Simulation summary

Crystal; Symmetry; Case; experiment; Functional; Result
NiTa2O6; P42/mnm; Na substituting for Ta, 1 in 8; -; PBEsol; "cell spin magnetic moment 4 μ_B; maximum atom-resolved spin moment 0.900 μ_B"
KTaO3; Pm-3m; -; band gap 3.6 eV (perovskite); HSEsol; "computed largest energy gap near the Fermi level 3.499 eV; computed gap between the highest occupied and lowest unoccupied levels 3.499 eV"